Pd2V5Mo2N6 in P3m1 by r2SCAN+rVV10 -> rigidity modulus 165 GPa, E-modulus 420 GPa
Ho3LiSe4 in I4/mmm, tetragonal by r2SCAN -> rigidity modulus 46 GPa, E-modulus 114 GPa